Computed values

When the (010) olivine-type SnCa<sub>2</sub>S<sub>4</sub> surface (terminated by half a layer of Ca over S, from the bulk band edges) is calculated with HSE06 hybrid DFT, the EA is 2.9 eV.
When the (-112) AgBiFe<sub>2</sub>O<sub>8</sub> surface (P1, No. 1) (terminated by Ag over O, from the bulk band edges) is calculated with HSE06 hybrid DFT, the EA is 5.4 eV.
We ran r2SCAN meta-GGA on the (110) GaBaSbO<sub>5</sub> surface (C2/c, No. 15) (terminated by O over Ba, from the bulk band edges) and found that its EA is 3.5 eV.
We ran HSE06 hybrid DFT on the (11-20) RhSr<sub>4</sub>O<sub>6</sub> surface (R-3c, No. 167) (terminated by 2 Sr over 2 O, from the bulk band edges) and found that its EA is 2.3 eV.